Computed values

SiBr<sub>3</sub> on the (110) surface of molybdenum
functional: rev-vdW-DF2
remark: some starts fell apart, so it may be short-lived
shortest interfacial Br–Mo bond, adsorbate Br to surface Mo: 2.67 Å
maximum Br-Si bond length within the adsorbate: 2.67 Å

HBr bound to the (001) face of β-Mo<sub>2</sub>N terminated by both molybdenum and nitrogen
functional: rev-vdW-DF2
remark: some starts fell apart, so it may be short-lived
shortest interfacial Br–Mo bond, adsorbate Br to surface Mo: 2.73 Å
Br-H bond length of the adsorbed species: 1.47 Å